According to rVV10, C1 O2 (No. 60) has an energy relative to the P42/mnm phase of 5.57 meV/atom. According to HSE06, Mg1 S7 Se1 Zn7 (No. 156) has a calculated band-gap energy of 2.96 eV. At the SOGGA11 level, Cu2 Ga1 Mn1 Se4 (No. 5) shows a mean density of states in a window of roughly ±0.4 eV centred on E$_{F}$ of 0.339 states/eV per atom, a spin polarization near E$_{F}$ of 76.83 % and a largest single-site spin moment (m$_{max}$) of 3.829 μB. At the TM level, Gd3 Nb1 O7 (No. 20) (shear strain of +4.5% between the [010] and [100] directions) shows a largest single-site spin moment (m$_{max}$) of 6.749 μB. At the MACE-MPA-0+D3(BJ) (machine-learned potential) level, Bi1 Cu1 S1 Si1 (No. 160) shows an E$_{form}$ of -0.05 eV atom⁻¹. According to GW (G0W0@r2SCAN), Al3 In2 N5 (No. 12) (-1% (001) biaxial strain) has a calculated direct band gap of 3.534 eV. At the PBEsol level, C15 HfW$_{2}$ (No. 227) shows an isotropic Poisson ratio (VRH) of 0.318, an isotropic aggregate V$_{P}$ of 4.670 km/s, a transverse sound velocity v$_{t}$ of the polycrystalline aggregate of 2.415 km/s and a Debye temperature from elastic constants of 307.9 K. According to CHGNet 0.3.0 (machine-learned potential), Ba1 P1 Ru2 Si1 (No. 107) (-3% axial strain in the [001] direction) has a V/N of 20.6 Å³/atom.